First-principles data

With r²SCAN+rVV10, we obtain for trigonal CaMg₂N₂(0001) with a hexagonal Ru(0001) overlayer a closest atomic contact across the interface of 2.73 Å and an interfacial dipole of 2.14 eV. Calculations on P42/mnm TaO2(110) on R-3m Bi2Se3(0001) with r²SCAN+rVV10 yield a closest atomic contact across the interface of 2.56 Å and an interfacial dipole of -1.11 eV. With r²SCAN+rVV10, we obtain for monoclinic CaTiSiO₅(100) with a hexagonal CrSb(0001) overlayer a closest atomic contact across the interface of 1.97 Å and an interfacial dipole of -0.55 eV. With r²SCAN+rVV10, we obtain for hexagonal Li₃P(0001) with a cubic MgAg(110) overlayer a closest atomic contact across the interface of 2.55 Å and an interfacial dipole of 1.84 eV. Calculations on hexagonal LaSeF(101̄0) with a monoclinic Pt₃Si(101̄) overlayer with r²SCAN+rVV10 yield a closest atomic contact across the interface of 2.26 Å and an interfacial dipole of 1.03 eV. Calculations on cubic LaNi₂(111) with a cubic YSb(100) overlayer with r²SCAN+rVV10 yield a closest atomic contact across the interface of 2.63 Å and a work function of YSb minus that of LaNi₂ of 0.67 eV. Calculations on orthorhombic Sb₂S₃(100) with a hexagonal TiB₂(0001) overlayer with r²SCAN+rVV10 yield a closest atomic contact across the interface of 2.33 Å and an interfacial dipole of -0.54 eV. Calculations on tetragonal Y₂Ge₂O₇(001) with a tetragonal ZnSb₂O₆(100) overlayer with r²SCAN+rVV10 yield a closest atomic contact across the interface of 1.89 Å.